Computed values

aqueous [Ru(C3H4N2)(OH)(H2O)4]²⁺ (octahedral, doublet, ligand bound by 1 ring N, protonated at ring N; ligand, in any protonation state: pyrazole) was studied in ωB97M-V/SMD//B3LYP-D4 with 12 explicit outer waters, where its intrinsic atomic orbital charge summed over the explicit outer waters equals 0.47 e. Within ωB97M-V/SMD//B3LYP-D4 with 12 explicit outer waters, [Pb(H<sub>3</sub>SiO<sub>4</sub>)(H<sub>2</sub>O)<sub>3</sub>]+ in water (seesaw, singlet, ligand bound by 1 O, protonated at O ×3; ligand, in any protonation state: silicate) is found to have an intrinsic atomic orbital charge summed over the explicit outer waters of 0.24 e. [Ru(HO<sub>2</sub>)<sub>2</sub>(OH)(H<sub>2</sub>O)<sub>3</sub>]⁰(aq) (octahedral, doublet, ligand bound by 2 O, protonated at O ×2; ligand, in any protonation state: peroxide) was studied in ωB97M-V/SMD//B3LYP-D4 with 12 explicit outer waters, where its intrinsic atomic orbital charge summed over the explicit outer waters equals 0.01 e. aqueous [Zr(C2O4)(H2O)6]²⁺ (dodecahedral, singlet, ligand bound by 2 carboxyl O; ligand, in any protonation state: oxalate) was studied in ωB97M-V/SMD//B3LYP-D4 with 12 explicit outer waters, where its intrinsic atomic orbital charge summed over the explicit outer waters equals 0.71 e. aqueous [Mn(NH3)3(H2O)3]²⁺ (octahedral, sextet) was studied in ωB97M-V/SMD//B3LYP-D4 with 12 explicit outer waters, where its intrinsic atomic orbital charge summed over the explicit outer waters equals 0.38 e. [As(C<sub>2</sub>H<sub>3</sub>O<sub>2</sub>)(OH)<sub>2</sub>]⁰(aq) (trigonal pyramidal, singlet, ligand bound by 1 carboxyl O; ligand, in any protonation state: acetate) was studied in ωB97M-V/SMD//B3LYP-D4 with 12 explicit outer waters, where its intrinsic atomic orbital charge summed over the explicit outer waters equals -0.01 e. Within ωB97M-V/SMD//B3LYP-D4 with 12 explicit outer waters, the [Zr(C<sub>2</sub>H<sub>3</sub>O<sub>2</sub>)(OH)(H<sub>2</sub>O)<sub>6</sub>]2+ cation in aqueous media (dodecahedral, singlet, ligand bound by 1 carboxyl O; ligand, in any protonation state: acetate) is found to have an intrinsic atomic orbital charge summed over the explicit outer waters of 0.58 e. [MoO<sub>2</sub>(C<sub>2</sub>O<sub>4</sub>)(H<sub>2</sub>O)<sub>2</sub>]⁰(aq) (octahedral, singlet, ligand bound by 2 carboxyl O; ligand, in any protonation state: oxalate) was studied in ωB97M-V/SMD//B3LYP-D4 with 12 explicit outer waters, where its intrinsic atomic orbital charge summed over the explicit outer waters equals 0.32 e. Within ωB97M-V/SMD//B3LYP-D4 with 12 explicit outer waters, aqueous [AuCl3(H2O)] (square planar, singlet) is found to have an intrinsic atomic orbital charge summed over the explicit outer waters of 0.21 e. [Si(C<sub>2</sub>H<sub>5</sub>O<sub>2</sub>)(OH)<sub>3</sub>]⁰(aq) (tetrahedral, singlet, ligand bound by 1 alcohol O, protonated at alcohol O; ligand, in any protonation state: ethylene glycol) was studied in ωB97M-V/SMD//B3LYP-D4 with 12 explicit outer waters, where its intrinsic atomic orbital charge summed over the explicit outer waters equals 0.07 e. aqueous [Al(C4H2O4)(H2O)4]⁺ (octahedral, singlet, ligand bound by 2 carboxyl O; ligand, in any protonation state: maleate) was studied in ωB97M-V/SMD//B3LYP-D4 with 12 explicit outer waters, where its intrinsic atomic orbital charge summed over the explicit outer waters equals 0.52 e. the [Sn(NH<sub>3</sub>)<sub>3</sub>(H<sub>2</sub>O)<sub>2</sub>]2+ cation in aqueous media (roughly square pyramidal, singlet) was studied in ωB97M-V/SMD//B3LYP-D4 with 12 explicit outer waters, where its intrinsic atomic orbital charge summed over the explicit outer waters equals 0.21 e. aqueous [Fe(C2H3N3)(H2O)5]²⁺ (octahedral, quintet, ligand bound by 1 ring N, protonated at ring N; ligand, in any protonation state: 1,2,4-triazole) was studied in ωB97M-V/SMD//B3LYP-D4 with 12 explicit outer waters, where its intrinsic atomic orbital charge summed over the explicit outer waters equals 0.56 e. [Sc(HPO<sub>4</sub>)(H<sub>2</sub>O)<sub>5</sub>]+ in water (pentagonal bipyramidal, singlet, ligand bound by 2 phosphoryl O, protonated at phosphoryl O; ligand, in any protonation state: phosphate) was studied in ωB97M-V/SMD//B3LYP-D4 with 12 explicit outer waters, where its intrinsic atomic orbital charge summed over the explicit outer waters equals 0.48 e. Within ωB97M-V/SMD//B3LYP-D4 with 12 explicit outer waters, [Pd(CH<sub>3</sub>N<sub>5</sub>)(OH)(H<sub>2</sub>O)<sub>2</sub>]+ in water (square planar, singlet, ligand bound by 1 ring N, protonated at ring N; ligand, in any protonation state: 5-aminotetrazolate) is found to have an intrinsic atomic orbital charge summed over the explicit outer waters of 0.26 e. aqueous [Al(NO2)(H2O)5]²⁺ (octahedral, singlet, ligand bound by 1 O; ligand, in any protonation state: nitrite) was studied in ωB97M-V/SMD//B3LYP-D4 with 12 explicit outer waters, where its intrinsic atomic orbital charge summed over the explicit outer waters equals 0.77 e.